r²SCAN predicts that Li2MnSnO4 (Imma) has a magnetization M of 0.00 μ_B/atom.

LDA predicts that Mo4Se3Te5 (Pm, No. 6) (-3% biaxial (001) strain at constant perpendicular cell length) has a calculated bandgap of 0.60 eV.

GGA-PBE gives Sn4Ge3Si3 (Imm2, No. 44) a ΔEf of 0.12 eV atom⁻¹.

SevenNet-0 (machine-learned potential) gives LaRuSi (P4/nmm) (-1.5% biaxial strain in the (001) plane) (remark: without LO-TO splitting) a top zone-centre optical mode of 310 cm^-1.